Simulation summary

We ran transition-state theory on r2SCAN+rVV10 on the reaction N-H* + Ru(EtCp)2 → N-Ru(EtCp)* + EtCpH (Ru(EtCp)2 = bis(ethylcyclopentadienyl)ruthenium) at a full inhibitor layer of butanethiol (bound by BuSH + NH2* → C4H9S* + NH3; 3.4 per nm²), less one molecule per cell, on Si(100)-(2×1):NH2,H (one pair per dimer, NH2 confined to one side of the dimer row) (1.18 nm² cell, gas at 10 Pa) (remark: not checked against measurements; crowded by its periodic images; with estimated vibrations) and found that its lg(r_net / s⁻¹) per site, competing pathways excluded, T = 150 °C is -31.5, its lg(r_net / s⁻¹) per site, competing pathways excluded, T = 250 °C is -26.1 and its lg(r_net / s⁻¹) per site, competing pathways excluded, T = 350 °C is -22.4.